{"compound": "dissociative electron ionisation of isolated C5F10O (products: CF3CFC(O)CF3, CF3⁺, 2 e⁻)", "system": "parent molecule: perfluoro(3-methyl-2-butanone)", "method": "PBE0-D3(BJ)//ωB97X-D3(BJ)", "0 K thermochemical limit for the reaction [eV]": 12.13}
{"compound": "gas-phase dissociative electron attachment e⁻ + MoF5(NHtBu) → MoF5 + NHtBu⁻", "method": "B2GP-PLYP-D3(BJ)//ωB97X-D3(BJ)", "remark": "not checked against measurements", "0 K thermochemical limit for the reaction [eV]": 1.75}
{"compound": "electron-attachment-induced fragmentation of vapor-phase WClBr4 into WBr4⁻ and neutral Cl", "method": "B2GP-PLYP-D3(BJ)//ωB97X-D3(BJ)", "remark": "not checked against measurements", "0 K thermochemical limit for the reaction [eV]": 0.65}
{"compound": "gas-phase EI fragmentation pathway SF3Cl + e⁻ → SF2Cl + F⁺ + 2e⁻", "method": "PBE0-D3(BJ)//ωB97X-D3(BJ)", "remark": "not checked against measurements", "0 K thermochemical limit for the reaction [eV]": 21.02}